First-principles data

Compound  Symmetry  Method  Remark  E_mix (ref. InSbTe3 and InSbSe3, both R3m) [meV atom⁻¹]
In2Sb2Te5Se  Pm  PET-MAD-S 1.6 (machine-learned potential)  doubtful: it includes the strain energy of another functional's geometry  -3.311